Simulation summary

| Compound | Space group | Case | Functional | Bader charge on a single N atom at 0.8 Å from the defect centre [e] | Bader charge on a single Si atom at 1.8 Å from the defect centre [e] | Bader charge on a single Si atom at 2.1 Å from the defect centre [e] | Bader charge of one Si atom 2.2 Å from the defect center (lower value of the 2 types at that distance) [e] | Bader charge of one Si atom 2.2 Å from the defect center (higher value of the 2 types at that distance) [e] | Bader charge on a single Si atom at 2.5 Å from the defect centre [e] |
|---|---|---|---|---|---|---|---|---|---|
| β-Si3N4 | P63/m | interstitial C, charge -2, on the N site with 3 Si at 1.73 to 1.74 Å | r2SCAN meta-GGA | -1.80 | 3.04 | 3.01 | 3.01 | 3.09 | 3.08 |